{"compound": "tetragonal Ir2Al3", "space_group": "I4/mmm", "system": "on the lattice of Co2Al3", "method": "WC", "density of states within about 0.2 eV of the Fermi energy [states/eV per atom]": 0.573}
{"compound": "orthorhombic Y4Co3Zn", "space_group": "Pmm2", "system": "-1% biaxial strain in the (010) plane", "method": "DFT-PBEsol", "cell volume per atom [A^3/atom]": 20.0}
{"compound": "orthorhombic PbGaBO4", "space_group": "Pnma", "method": "TASK", "calculated min. direct gap [eV]": 4.849}
{"compound": "W3Ir", "space_group": "Pm-3n", "method": "MACE-MPA-0 (machine-learned potential)", "remark": "without LO-TO splitting", "ω_max(Γ) [cm^-1]": 156}
{"compound": "orthorhombic Ti2NbNi3Cu3Al3", "space_group": "Imm2", "system": "at 5 GPa", "method": "DFT (r2SCAN)", "maximum distance from Ti to its first-shell neighbors [angstrom]": 2.544, "volume strain εV [%]": -2.716}
{"compound": "rhombohedral Si3Ge5", "space_group": "R3m", "system": "+3% biaxial strain in the (0001) plane, other dimensions held", "method": "B3PW91", "calculated min. direct gap [eV]": 1.004}
{"compound": "tetragonal YSc2Pd3", "space_group": "P4/mmm", "system": "at 2.5 GPa", "method": "DFT-PBEsol", "density of states within about 0.2 eV of the Fermi energy [states/eV per atom]": 0.667}
{"compound": "GaAs5", "space_group": "Cc", "system": "at 6 GPa", "method": "LDA+SOC", "density of states within about 0.4 eV of the Fermi energy [states/eV per atom]": 0.338}
{"compound": "AgNiCuAl", "space_group": "Pmmm", "method": "DFT (r2SCAN)", "calculated VBM–CBM gap [eV]": 0.00}
{"compound": "In3B2As5", "space_group": "Imm2", "system": "+3% biaxial strain in the (100) plane", "method": "GAM", "cell volume per atom [A^3/atom]": 23.9}
{"compound": "Sn3O4", "space_group": "P21/c", "system": "+1.5% uniaxial strain along [001], other dimensions held", "method": "r2SCAN+rVV10", "⟨dNN⟩ [angstrom]": 2.076, "d_min(O–first shell) [angstrom]": 2.075, "maximum distance from O to its first-shell neighbors [angstrom]": 2.122}
{"compound": "B2 TiRu", "space_group": "Pm-3m", "system": "+2.25% shear strain between [110] and [001]", "method": "hybrid DFT (HSE06)", "calculated VBM–CBM gap [eV]": 0.00, "observed": "unstrained TiRu (B2, Pm-3m): band gap 0 eV (a metal, no gap)"}
{"compound": "tetragonal CrRh2Pb", "space_group": "I4/mmm", "method": "hybrid DFT (HSE06)", "magnetization M [μB/atom]": 0.00}
{"compound": "GeBr4", "space_group": "C2/c", "system": "at 8 GPa", "method": "optB88-vdW", "calculated VBM–CBM gap [eV]": 2.37}
{"compound": "tetragonal La2Pd4GeSb3", "space_group": "P-4m2", "method": "DFT-PBEsol", "remark": "doubtful", "density of states within about 0.2 eV of the Fermi energy [states/eV per atom]": 0.377}
{"compound": "tetragonal CrPt5P", "space_group": "P4/mmm", "system": "spins alternating (001) planes", "method": "DFT-PBEsol", "density of states within about 0.4 eV of the Fermi energy [states/eV per atom]": 0.776, "highest spin magnetic moment among all atomic sites [Bohr magnetons]": 2.809, "total energy with respect to the ferromagnetically initialized calculation [meV per Cr atom]": 39.35}